An ordered monolayer of the sulfonic acid C18H38O3S (R-SO3H → RSO3* + H*, R = octadecyl, H* on a surface anion) on rutile SnO2, clean (110) surface (4.66 molecules per nm², 2 per cell) was studied in BEEF-vdW on rev-vdW-DF2 geometries (remark: not checked against measurements; sensitive to the slab's thickness; not every molecule is bonded to the surface), where its ΔE_rxn per molecule (vs uncoated surface + gas, negative if favourable) equals -2.78 eV. An O atom (bonded to 3 La at 2.25 to 2.35 Å; 3.8 Å from the defect's centre; 6.1 Å into the amorphous La2O3 from the interface) at an O vacancy (charge 0; 3.5 Å into the amorphous La2O3 from the interface) in a stack of amorphous La2O3 film on amorphous HfO2 was studied in r2SCAN ΔSCF on HSE06 geometries (remark: atoms' shifts narrowly missed their lab check; one small model of the interface; includes a wider rearrangement of the stack; atoms move off their sites; the atoms were relaxed in a higher electronic state), where its O 1s binding energy shift relative to the average inside the defect-free amorphous La2O3 equals -0.12 eV. Within HISS, a substitutional gold impurity at the silicon site (Au_{Si}) in zinc-blende SiC (net spin 2 μB at charge +1 and 3 μB at charge 0) (remark: such values missed their lab check) is found to have an Eem^vert (e⁻ capture, initial q = +1) of 1.81 eV, a Franck-Condon photoionization energy for electron release from charge 0 of 2.31 eV, an Eem^vert (h⁺ capture, initial q = 0) of 0.44 eV and a vertical absorption energy for exciting a valence band electron to the defect at charge +1 of 0.94 eV. The reaction Hf* + 4 F* + 2 Hacac(g) → Hf vacancy + HfF2(acac)2(g) + 2 HF(g) at a top Hf atom (originally bonded to 6 F) on HfF4(-111) (1.78 nm² cell) was studied in HSE06-D3(BJ)//r2SCAN+rVV10 (remark: r2SCAN+rVV10 missed its lab check on which materials etch), where its overall ΔE per removed atom equals 2.24 eV. Within LAK on r2SCAN geometries, a Zn atom (bonded to 3 O at 1.88 to 1.98 Å) in amorphous phase of In-Ga-Zn-O with 4:1:1 cation stoichiometry (defect-free, quenched sample 7) (remark: such values missed their lab check; a learned potential made the glass) is found to have a C_Q(⁶⁷Zn) of 46.9 MHz. Within r2SCAN ΔSCF on r2SCAN+rVV10 geometries, an O atom (in ClOP; bonded to P; accepting 2 H bonds from O) of the adsorbed product of the step O-H* + O-POCl2* → (O)2POCl* + HCl (earlier: POCl3 binds at O-H and loses Cl as HCl) on a-SiO2 with OH coverage of 4.1 nm⁻² (coverage 0.69 per nm²) (remark: its lab check passed, but had no case like this; one small patch, and a learned potential made the glass; the surface is metastable, as it has a lower form; the product may have lower forms) is found to have an O 1s binding energy (referenced to the vacuum level of the adsorbate-free surface, calibrated to one measured line) of 537.71 eV, a XPS chemical shift of O 1s from the substrate component of -0.49 eV, an initial-state O 1s chemical shift referenced to the substrate signal of -0.49 eV and a screening component of the substrate-referenced oxygen 1s binding-energy shift of 0.00 eV. Within DFT (PBEsol), the band of the rock of CH3 bonded to Al (mixed with the rock of CH3 bonded to Al and Ru; Al-C stretch of CH3 bonded to Al; the higher in wavenumber of 2 such; one mode per cell) at the reacting site after the step AlMe3 → AlMe2* + Me* on Ru(0001) with 0.25 ML of O in hcp hollows, (2×2) (1.0 nm² cell) (remark: not checked against measurements; the product may have lower forms) is found to have an IR intensity per cell with the field normal to the surface of 44 km/mol. The tantalum–sulfur complex (Ta_{Hf}–S_{O}) in monoclinic HfO2 (P21/c) (charge 0, spin 1/2, on the O site with 3 Hf at a mean 2.08 Å, about C1 symmetry, nucleus: Hf with 7 O at 2.04 to 2.24 Å, 3.35 Å from the atom with the most spin) was studied in DD-PBE0 on HSE06 geometries (remark: hardly checked against measurements for such a metal; the isotropic part lacks core polarization), where its ¹⁷⁷Hf Fermi contact hyperfine interaction equals 18.7 MHz and its axial part (A∥ − A_iso)/2 of the ¹⁷⁷Hf hyperfine tensor equals -0.40 MHz. The reaction La* + 3 Cl* + 3 H(Me2amd)(g) → La vacancy + La(Me2amd)3(g) + 3 HCl(g) (Me2amd = N,N'-dimethylacetamidinate) at a top La atom (originally bonded to 8 Cl) on (10-10)-oriented LaCl3 surface (1.96 nm² cell) was studied in ωB97M-V//r2SCAN+rVV10 (remark: r2SCAN+rVV10 missed its lab check on which materials etch), where its overall ΔE per removed atom equals 6.96 eV. Within r2SCAN meta-GGA, a Ga atom (bonded to 4 O; 3.79 Å from the defect) at an O vacancy (charge +2; the missing O was bonded to 3 Ga; nearest metals Ga at 1.8 Å, Ga at 2.0 Å, Ga at 2.3 Å, Ga at 2.5 Å and Ga at 3.2 Å) in amorphous In-Ga mixed oxide with a molar In-to-Ga ratio of 1:5 (remark: not checked against measurements; a learned potential made the glass; includes a lasting rearrangement of the glass; without the cell's charged background, about 0.2 eV higher per unit of positive charge; with the core hole its sign may differ) is found to have an initial-state gallium 1s core-electron binding energy minus its mean value in the film without defects of 0.27 eV and an initial-state gallium 1s core-electron binding energy minus that of the same atom without the defect of 0.50 eV. Within r2SCAN+rVV10 on r2SCAN geometries, (10-10) cleavage through a layer of substitutional Te on N sites in AlN (P63mc) (wurtzite structure, 1.62 Te per nm² or 1 per 4 primitive cells of the plane, neutral cell, cut between atomic planes 1.79 Å apart, with Al and N outermost on both sides) (remark: not checked against measurements; may depend on the slab's thickness) is found to have a change in relaxed ideal work of fracture per Te atom (energy at the new surface minus that in the bulk, negative if embrittling) of -7.97 eV, a relaxed (W_sep − W_sep,pure)/W_sep,pure of -39.4 % and an energy per unit cross-sectional area to cleave into two relaxed surfaces of 3.17 J/m^2. the reaction N2H4* → NH2NH* + H* on Rh(111) precovered with 1.9 (MeCp) per nm² (1.57 nm² cell) was studied in r2SCAN+rVV10//rev-vdW-DF2 (remark: the same calculation in rev-vdW-DF2 missed its lab check on clean surfaces' barriers; the slab's lower magnetic state isn't used), where its barrier height from the adsorbed reactant to the transition state equals 0.74 eV and its reverse barrier height, Eb,rev, from products at infinite separation on the surface equals 1.27 eV. Within r2SCAN + harmonic transition-state theory, near-interface oxygen vacancy in a-ZrO2/a-Al2O3 (5.2 Å into the amorphous Al2O3 from interface 1, total charge +2, reaction: H in the O vacancy + H on a nearby anion → the vacancy + H2) (remark: one path at one site in one model; the end was held apart, and is no minimum; the end differs between HSE06 and r2SCAN; only H's modes are counted, with one too many at the saddle; no tunnelling; not checked against measurements) is found to have a reverse H/D kinetic isotope effect at 125 °C of 1.5 and a reverse H/D kinetic isotope effect at 400 °C of 1.4. Within transition-state theory with Eckart tunneling on ωB97M-V//ωB97X-D3(BJ) (ωB97X-V for some structures), the gas-phase ligand exchange W((CH3)3CN)2(N(CH3)2)2 + AlH3 → WH((CH3)3CN)2(N(CH3)2) + AlH2(N(CH3)2) (remark: not checked against measurements; in ωB97M-V at 300 °C it's limited by collisions, so only an upper bound; overstated, as the saddle lies below the reactants; the pair may be trapped as a complex) is found to have a high-pressure-limit log₁₀(reaction efficiency per collision) at 100 °C of 0.0, a high-pressure-limit log₁₀(reaction efficiency per collision) at 200 °C of 0.0, a high-pressure-limit log₁₀(reaction efficiency per collision) at 300 °C of 0.0 and a high-pressure-limit log₁₀(reaction efficiency per collision) at 400 °C of 0.0. Within HISS, an O atom in an interstitial position near the boundary between orthorhombic Hf0.5Zr0.5O2(100) and amorphous SiO2 (0.4 Å into the orthorhombic Hf0.5Zr0.5O2 from interface 2, bonded to 1 Hf + 1 Si + 1 Zr at charge +2, bonded to 1 Hf + 1 Si + 1 Zr at charge -2) (remark: one site in one model; shallow levels aren't counted; its rebonding leaves an atom further out short of a bond; the defect moves or rebonds away from this site; its depth differs with its charge) is found to have a most stable charge state for EF at the valence band maximum of orthorhombic Hf0.5Zr0.5O2 of 2 e and a thermodynamically stable charge state at EF = E_CBM of orthorhombic Hf0.5Zr0.5O2 of -2 e. the reaction SiN(CH3)2* → N(CH3)2* + Si* on Ru/Si-terminated CsCl-type RuSi(110) precovered with 14.4 Si per nm² (0.97 nm² cell) was studied in harmonic transition-state theory on RPBE//rev-vdW-DF2 (remark: the surface itself rearranges; an adsorbed state may be short-lived), where its log10 of the site-normalized backward rate constant in s⁻¹ at unit coverages, 300 °C equals 4.0. SiH3SiH2SiH2(ads) on CoSi2(111) (Si-term., 1.8 PF3/nm² preadsorbed) (1.12 nm² cell) was studied in rev-vdW-DF2, where its nearest surface Co distance from adsorbate Si equals 2.27 Å, its shortest Si_ads–Si_surf distance equals 2.49 Å, its nearest surface Si distance from adsorbate H equals 1.75 Å, its maximum Si–H bond distance in the adsorbate equals 1.66 Å and its largest Si-Si bond length inside the adsorbate equals 2.36 Å. Within LAK on r2SCAN geometries, cubic BN (F-43m) with a 6.25% Ge fraction on the B sublattice (5.3×10²¹ cm⁻³) (periodic array of neutral dopants, at the undoped r2SCAN lattice, no spin-orbit coupling) (remark: the same calculation in HSE06 missed its lab check; the Fermi level is uncertain) is found to have a Fermi energy EF above the valence-band maximum (VBM) of 6.298 eV. The removal of one surface atom as NO(g) on initially bare cubic TaN(100), after adsorbing 15.6 O per nm² (0.77 nm² cell) was studied in r2SCAN+rVV10 (remark: not checked against measurements; a rebuilt layer, which a real surface needn't reach; an upper bound; r2SCAN+rVV10's magnetism here may be an artefact; the slab may be too thin; the starting surface has a lower form), where its ΔE_removal at the most favorable site found, with any ligands drawn from the surface equals 7.54 eV. Interstitial O next to interstitial O in beta-Si3N4 (P63/m) (net spin 1 μB at charge -1 and 0 μB at charge -2) was studied in HSE06 hybrid DFT, where its double acceptor level (2−/1−) above Ev equals 2.49 eV and its double acceptor level (2−/1−) below Ec equals 3.28 eV. PH3/GaP(110), clean surface (coverage 0.80 per nm², intact) was studied in rev-vdW-DF2//r2SCAN+rVV10 (remark: the same calculation in r2SCAN+rVV10 missed its lab check), where its Ead (negative values indicate attraction to the surface) equals -0.74 eV. Cl loss from adsorbed ScCl3 to give ScCl2* and Cl* on the Al/Sc termination of Al3Sc(111) after preadsorption of 8.6 CH3/nm² (1.16 nm² cell) was studied in rev-vdW-DF2 (remark: this method missed its lab check on clean surfaces' barriers; the layer rearranges into a higher form than its reference, and a lower one may exist; only an estimate, as no saddle converged), where its barrier height from the adsorbed reactant to the transition state equals 1.62 eV. Within LAK on r2SCAN geometries, a Zn atom (bonded to 4 O; 3.44 Å from the defect) (the higher in coupling of 2 such) at interstitial H (charge -1; as H on metal; nearest metals Ga at 1.6 Å, In at 2.1 Å, Zn at 2.9 Å, Zn at 3.4 Å and Zn at 3.4 Å) in amorphous phase of In-Ga-Zn-O with 1:2:1 cation stoichiometry (remark: such values missed their lab check; a learned potential made the glass; usually not the lowest form at this charge; includes a lasting rearrangement of the glass) is found to have a C_Q(⁶⁷Zn) of 21.3 MHz. Within r2SCAN meta-GGA, the nitrogen–carbon complex (N_{O}–C_{O}) in HfZrO4 (Pc) (polar orthorhombic phase, Hf and Zr in alternate (001) planes, charge +3, at a 4-fold site of O and a 3-fold site of O, C1 symmetry, local vibrational mode: the 3rd highest of 3) (remark: its lab check passed, but had no case like this; the structure may be metastable in r2SCAN; may lie within the host's longitudinal optical band) is found to have a harmonic ¹⁴N → ¹⁵N isotope shift for the defect N atom of -10.2 1/cm, a ¹²C→¹³C isotope shift of the harmonic frequency for the defect's C atom of -2.4 1/cm and a harmonic wavenumber shift Δν for ¹⁸O-for-¹⁶O substitution at one oxygen atom 1.37 Å from the defect's carbon of -19.8 1/cm.